Crystal	Case	Functional	Remark	Binding energy E$_b$ of the hafnium 4f7/2 level with respect to the vacuum level of the surface without adsorbates (calibrated to one measured line) [eV]
am-HfO$_2$ with a surface F concentration of 6.7 at./nm²	surface Hf atom (bonded to 3 O, 4 F and H; 2.7 Å below the adsorbate-free surface's top heavy atom) beside intact adsorbed Si2H6, adsorption density 0.84 nm⁻²	r2SCAN ΔSCF on r2SCAN+rVV10 geometries	its lab check passed, but had no case like this; one small patch, and a learned potential made the glass; the surface is metastable, as it has a lower form; its calibration, in a metal, may not carry over; less sure for a transition metal in a compound	22.75